Computed values

- monoclinic Cs2I5Br (P2_1/m, no. 11): G0W0 with spin-orbit coupling calculated E_g 3.42 eV
- cubic LiTl2YF6 (Fm-3m, no. 225): DD-r2SCANH with spin-orbit coupling calculated E_g 7.03 eV
- rhombohedral zirconium nitride iodide (ZrNI) (R-3m, no. 166): HSE calculated E_g 1.45 eV
- monoclinic Li2BiSbO6 (C2, no. 5): DD-r2SCANH with spin-orbit coupling calculated E_g 4.38 eV
- hexagonal gold cyanide (AuCN) (P6mm, no. 183): HSE calculated E_g 1.84 eV
- tetragonal niobium(V) oxide (Nb2O5) (I-4, no. 82): HSE calculated E_g 3.69 eV [measured: Nb2O5 (phase not stated): band gap = 3.4 eV (n-type)]
- Bi2O2Se (I4/mmm): HSE calculated E_g 1.10 eV
- orthorhombic Ta2O4ICl (Amm2, no. 38): HSE calculated E_g 1.50 eV
- orthorhombic K2NiS2 (Ibam, no. 72): HSE calculated E_g 2.46 eV
- rhombohedral ScAlCl6 (R3, no. 146): HSE calculated E_g 5.28 eV
- orthorhombic KNa2AgO2 (Pnnm, no. 58): HSE calculated E_g 3.16 eV
- tetragonal RhAsO4 (I4_1md, no. 109): DD-r2SCANH with spin-orbit coupling calculated E_g 1.46 eV
- chalcopyrite MgSnP2: HSE calculated E_g 2.10 eV
- half-Heusler LiCdAs (F-43m, no. 216): GW (G0W0@r2SCAN) calculated E_g 0.68 eV
- CsYZnTe3 (Cmcm): HSE calculated E_g 2.20 eV
- LiPaP2 (P21/c): HSE06 with spin-orbit coupling calculated E_g 0.51 eV
- orthorhombic zinc germanium nitride (ZnGeN2) (Pmc2_1, no. 26): an optimally tuned hybrid with spin-orbit coupling calculated E_g 2.98 eV [measured: ZnGeN2 (Pna21): band gap = 3.3 eV (approximate value)]
- Tl3PbSe4 (Pm-3m): r²SCAN calculated E_g 0.00 eV
- rhombohedral Ge2I3Br (R-3m, no. 166): HSE calculated E_g 2.43 eV
- tetragonal Cs6K2O (I4/mmm, no. 139): r2SCAN+rVV10 calculated E_g 0.00 eV
- Al3PS3 (Pm): HSE calculated E_g 2.85 eV
- Tl3HgBr4 (P4/mmm): r2SCAN+rVV10 calculated E_g 0.00 eV
- orthorhombic PtIrO4 (Cmmm, no. 65): GGA-PBEsol calculated E_g 0.00 eV
- NaOs3O9 (P-3m1): GGA-PBEsol calculated E_g 0.00 eV